Ca<sub>2</sub>TiSnO<sub>6</sub> (Pmm2, orthorhombic) / PBEsol / distance from O to its farthest first-shell neighbor 2.118 Å
ordered Ge<sub>0.5</sub>Si<sub>0.5</sub>O<sub>2</sub> (Cmmm, orthorhombic) / PBEsol / distance from O to its farthest first-shell neighbor 1.927 Å
ordered Mg<sub>0.125</sub>Zn<sub>0.875</sub>O (Pm, monoclinic), ε_[001] = -1%, uniaxial / PBE / distance from O to its farthest first-shell neighbor 2.011 Å / mean transverse strain ε<sub>trans</sub> 0.347 %
MnGeO<sub>4</sub> (Cmmm, orthorhombic) / PBE / distance from O to its farthest first-shell neighbor 1.953 Å
TiRuIr<sub>2</sub>O<sub>8</sub> (Cmm2, orthorhombic), ε_[010] = +1.6%, uniaxial / PBE / distance from O to its farthest first-shell neighbor 2.053 Å / mean transverse strain ε<sub>trans</sub> -0.289 %
hafnium oxide (Pca2<sub>1</sub>, orthorhombic) / PBEsol / distance from O to its farthest first-shell neighbor 2.221 Å
Cd<sub>3</sub>In<sub>2</sub>GeO<sub>8</sub> (Cm, monoclinic), +2.25% isotropic strain within the (001) plane / PBE / distance from O to its farthest first-shell neighbor 2.295 Å / strain perpendicular to the (001) plane -3.887 %
HfZrTiSiO<sub>8</sub> (P2, monoclinic), -2% isotropic strain within the (100) plane / r2SCAN / distance from O to its farthest first-shell neighbor 2.355 Å / strain perpendicular to the (100) plane 2.283 %
MgZn4O5 (Imm2), -1.2% uniaxial strain along [010] / r2SCAN / distance from O to its farthest first-shell neighbor 1.978 Å / mean transverse strain ε<sub>trans</sub> 0.440 %
ordered Sn<sub>0.25</sub>Ge<sub>0.25</sub>Si<sub>0.5</sub>O<sub>2</sub> (Imm2, orthorhombic), -2% isotropic strain within the (010) plane / PBEsol / distance from O to its farthest first-shell neighbor 2.008 Å / strain perpendicular to the (010) plane 0.692 %
ordered Sn<sub>0.5</sub>Ge<sub>0.25</sub>Si<sub>0.25</sub>O<sub>2</sub> (Cmmm, orthorhombic) / PBEsol / distance from O to its farthest first-shell neighbor 2.079 Å
ordered Hf<sub>0.5</sub>Zr<sub>0.25</sub>Ti<sub>0.25</sub>O<sub>2</sub> (P2, monoclinic), ε_[001] = -0.8%, uniaxial / PBE / distance from O to its farthest first-shell neighbor 2.172 Å / mean transverse strain ε<sub>trans</sub> 0.290 %
WTiO<sub>4</sub> (Cmmm, orthorhombic), -1% isotropic strain within the (010) plane / PBE / distance from O to its farthest first-shell neighbor 2.029 Å / strain perpendicular to the (010) plane 0.412 %
Cu<sub>2</sub>HOI (Pnma, orthorhombic) / PBEsol / distance from O to its farthest first-shell neighbor 0.983 Å
monoclinic silver orthovanadate, +1.5% isotropic strain within the (001) plane / r2SCAN / distance from O to its farthest first-shell neighbor 1.747 Å / strain perpendicular to the (001) plane -1.575 %
InCu<sub>7</sub>O<sub>4</sub> (C2/m, monoclinic), +2.4% isotropic strain within the (001) plane / PBE / distance from O to its farthest first-shell neighbor 1.896 Å